When the neutral S_Cu defect in FrCu3S2 (P-3m1) (supercell size: 36 atoms) is calculated with DSH, the calculated largest energy gap near the Fermi level is 2.605 eV, the calculated gap between the highest occupied and lowest unoccupied levels is 0.040 eV and the max. atomic spin moment ms is 0.270 Bohr magnetons. When In substituting for Si in TiSiC2 (P63mc) (1 in 8) is calculated with AM05, the calculated largest energy gap near the Fermi level is 0.851 eV and the calculated gap between the highest occupied and lowest unoccupied levels is 0.000 eV.